Computed values

Compound	Space group	System	Functional	Remark	Result	experiment
Rh7In	Fm-3m, No. 225	-	r2SCAN+SOC	-	calculated band gap 0.00 eV	-
Zn3InBiSe6	R3, No. 146	cell parameters taken from Zn3TlInSe6	GGA-PBEsol	-	hole mass (harmonic mean over directions) 0.579 m_e	-
A15 Nb3Al	Pm-3n	at 1.5 GPa	r²SCAN	-	lattice constant a 5.169 Å; density 7.352 g/cm³; mean distance to the nearest neighbour 2.661 Å; shortest distance from Nb to its first shell of neighbours 2.584 Å; longest distance from Nb to its first shell of neighbours 3.165 Å; change in volume -0.893 %	Nb3Al (Cr3Si type, Pm-3n) at ambient pressure: a = 5.186 Å (annealed); Nb3Al (Pm-3n) at ambient pressure: density = 7.272 g/cm³ (X-ray)
Pb3Y2MoO9	P-3m1, No. 164	-	PET-OMat-S (machine-learned potential)	-	volume 15.4 Å³/atom	-
Co2TaSi2	I4/mmm, No. 139	ε_biax = -2.4% in the (100) plane	PET-OMat-S (machine-learned potential)	-	volume 12.5 Å³/atom	-
WReS2Te2	Cm, No. 8	at 2 GPa	DFT-LDA	-	volume 20.0 Å³/atom	-
Ni3CuInBi	P-6m2, No. 187	-	GGA-PBEsol	doubtful: the cell is unstable against strain in DFT	elastic constant C11 143.4 GPa; elastic constant C12 201.8 GPa; elastic constant C13 66.93 GPa; elastic constant C33 252.1 GPa; elastic constant C44 7.68 GPa	-
BaTaO3	Pm-3m, No. 221	-	WC	-	density of states within about 0.2 eV of the Fermi level 0.236 states/eV per atom; shear modulus (Hill average) 104.3 GPa; Young's modulus (Hill average) 265.9 GPa; elastic constant C11 388.5 GPa; elastic constant C12 101.3 GPa; elastic constant C44 84.01 GPa	-
Hf8Ru3Au	P4/mmm	-	PET-OMat-S (machine-learned potential)	without LO-TO splitting	highest zone-center phonon 175 cm-1	-
Co2AlSi	Fm-3m	spins alternating (110) planes	OFR2	-	volume 10.7 Å³/atom	-
Ni3AuIn2	P6/mmm	-0.8% biaxial strain in the (0001) plane	GGA-PBEsol	-	density of states within about 0.2 eV of the Fermi level 0.804 states/eV per atom; energy relative to the unstrained cell 1.994 meV/atom; mean in-plane stress, positive in tension -2.320 GPa	-
Nb3TiC2Sn2	P3m1, No. 156	-	r2SCAN+SOC	-	density of states within about 0.2 eV of the Fermi level 0.464 states/eV per atom	-